WMoS3Se (P-6m2, hexagonal), W-site Ti (site 2 of 2), 1 out of 6
functional: r2SCAN+D3(BJ)
remark: doubtful
net spin moment of the cell: 0.256 μB
largest spin moment on one atom: 0.065 μB

atokite (Pd3Sn), Sn-site Rh, 1 out of 8
functional: mBJ
remark: doubtful
net spin moment of the cell: 0.926 μB
largest spin moment on one atom: 0.774 μB

chalcopyrite CdGeP2 (I-42d), Pd substituting for Ge, 6.25% Pd
functional: DFT (PBEsol)
remark: doubtful: the moment doesn't fit the electron count, so bands are partly filled on this k-mesh
net spin moment of the cell: 0.764 μB
largest spin moment on one atom: 0.137 μB

Cd4GeSe6 (Cc, monoclinic), Se-site P (site 1 of 6), 1 out of 24
functional: DFT-LDA
net spin moment of the cell: 1 μB
largest spin moment on one atom: 0.244 μB

Cd6Zn2S2AsSe5 (Pm, monoclinic), two solute atoms near each other
functional: r2SCAN+D4
remark: doubtful
net spin moment of the cell: 0.222 μB
largest spin moment on one atom: 0.059 μB

Bi4Si3O12 (I-43d, cubic), Bi-site Hg, 1 out of 8
functional: DFT-LDA
remark: doubtful
net spin moment of the cell: 0.309 μB
largest spin moment on one atom: 0.019 μB

CaCuF5 (C2/c, monoclinic), Ca-site Na, 1 out of 4
functional: r2SCAN+D3(BJ)-ATM
remark: not the ground state
net spin moment of the cell: 7 μB
largest spin moment on one atom: 1.125 μB

In3Al4P2As5 (Cm, monoclinic), neutral Al vacancy (site 1 of 4), 42-atom host supercell
functional: DFT (PBEsol)
remark: doubtful
net spin moment of the cell: 0.170 μB
largest spin moment on one atom: 0.020 μB

Sr2HfSnO6 (P21/c, monoclinic), Hf-site Sc, 1 out of 4
functional: DFT (PBEsol)
remark: doubtful: the moment doesn't fit the electron count, so bands are partly filled on this k-mesh
net spin moment of the cell: 0.624 μB
largest spin moment on one atom: 0.066 μB

Mg3Zn5S7Se (P3m1, trigonal), neutral Zn vacancy (site 1 of 5), 48-atom host supercell
functional: DFT (PBEsol)
remark: doubtful: the moment doesn't fit the electron count, so bands are partly filled on this k-mesh
net spin moment of the cell: 1.533 μB
largest spin moment on one atom: 0.201 μB

Ga4Al4Se7S (P3m1, trigonal), neutral Ga vacancy (site 1 of 4), 48-atom host supercell
functional: r2SCAN+D3(BJ)
remark: doubtful: the moment doesn't fit the electron count, so bands are partly filled on this k-mesh
net spin moment of the cell: 0.625 μB
largest spin moment on one atom: 0.043 μB

Ba7Sb4O (C2/m, monoclinic), neutral Sb vacancy (7-fold site), 36-atom host supercell
functional: DFT-LDA
remark: doubtful
net spin moment of the cell: 0.000 μB
largest spin moment on one atom: 0.000 μB

KBa2BiO (P4/mmm), neutral Bi vacancy, 40-atom cell
functional: DFT (r2SCAN)
remark: doubtful
net spin moment of the cell: 0.250 μB
largest spin moment on one atom: 0.004 μB

CrGa3 (P42/mnm, tetragonal), neutral Ga antisite on the Cr site, 32-atom host supercell
functional: SCAN+rVV10
remark: doubtful
net spin moment of the cell: 0.145 μB
largest spin moment on one atom: 0.173 μB

Sn3GeSi8 (P3m1, trigonal), neutral Sn vacancy (next to 3 Ge and 1 Sn), 48-atom host supercell
functional: AM05
remark: doubtful
net spin moment of the cell: 0.134 μB
largest spin moment on one atom: 0.010 μB

MnPdO4 (P21/c), Cu substituting for Pd, 1 in 6
functional: r2SCAN+rVV10
remark: doubtful: the moment doesn't fit the electron count, so bands are partly filled on this k-mesh
net spin moment of the cell: 2.796 μB
largest spin moment on one atom: 2.486 μB

Hg3ZrS2Cl6 (P21/c, monoclinic), Hg-site Au (site 1 of 2), 1 out of 6
functional: DFT (PBEsol)
remark: doubtful
net spin moment of the cell: 0.333 μB
largest spin moment on one atom: 0.120 μB

Rb2Ba3Cu2Sb2S10 (P-1), Cl substituting for S (next to 1 Sb), 1 in 20
functional: DFT (PBEsol)
net spin moment of the cell: 1 μB
largest spin moment on one atom: 0.214 μB

LuH2O2Cl (Pnma, orthorhombic), O-site N (site 2 of 2), doped with 12.5% nitrogen
functional: BLYP+D3
net spin moment of the cell: 1 μB
largest spin moment on one atom: 0.655 μB

Sr3AlO4F (I4/mcm, tetragonal), Al-site Ge, 1 out of 4
functional: mTASK
net spin moment of the cell: 1.006 μB
largest spin moment on one atom: 0.256 μB

Hf2WTiO8 (Pm, monoclinic), Hf-site Nb (site 1 of 2), 1 out of 4
functional: DFT (r2SCAN)
remark: doubtful: the cells may be in different spin or electronic states, so their differences needn't come from the stated change
net spin moment of the cell: 2.999 μB

Hf2Zr2VS10 (C2/m, monoclinic), Zr-site Ga, 1 out of 4
functional: r2SCAN+rVV10
net spin moment of the cell: 1 μB
largest spin moment on one atom: 0.962 μB

chalcopyrite CuInS2, In-site vanadium, 1 out of 8
functional: DFT (r2SCAN)
net spin moment of the cell: 2 μB
largest spin moment on one atom: 1.828 μB

CaZnTeO5 (C2/c, monoclinic), neutral Zn antisite on the Te site, 32-atom host supercell
functional: DFT (PBEsol)
net spin moment of the cell: 2 μB
largest spin moment on one atom: 0.316 μB

PdSnF6 (P-31c, trigonal), Pd-site Cr, 1 out of 6
functional: optB88-vdW
remark: doubtful: the cells may be in different spin or electronic states, so their differences needn't come from the stated change
net spin moment of the cell: 3.02 μB

antifluorite Mg2Ge (Fm-3m, cubic), Mg-site As, 1 out of 32
functional: DFT (r2SCAN)
remark: doubtful
net spin moment of the cell: 0.250 μB
largest spin moment on one atom: 0.057 μB

paramontroseite VO2, vanadium-site Y, 1 out of 8
functional: hybrid DFT (HSE06)
net spin moment of the cell: 6 μB
largest spin moment on one atom: 0.880 μB

InGaSe2 (Pmma, orthorhombic), In-site Pb, 1 out of 8
functional: mTASK
remark: doubtful
net spin moment of the cell: 0.111 μB
largest spin moment on one atom: 0.027 μB

Ga6AlAs4Sb3 (Cm, monoclinic), neutral Ga antisite on the As site (site 1 of 4), 42-atom host supercell
functional: DFT-LDA
remark: doubtful
net spin moment of the cell: 0.000 μB

NaLuRuH6 (F-43m, cubic), neutral Na vacancy, 36-atom host supercell
functional: DFT (PBEsol)
net spin moment of the cell: 1 μB
largest spin moment on one atom: 0.194 μB

CoN2O2I (Pnma, orthorhombic), N-site S (site 1 of 2), 1 out of 16
functional: r2SCAN+rVV10
net spin moment of the cell: 1 μB
largest spin moment on one atom: 0.163 μB

Ga7P4Sb3 (Cm, monoclinic), neutral Sb vacancy (site 2 of 3), 42-atom host supercell
functional: SCAN+rVV10
remark: doubtful
net spin moment of the cell: 0.368 μB
largest spin moment on one atom: 0.041 μB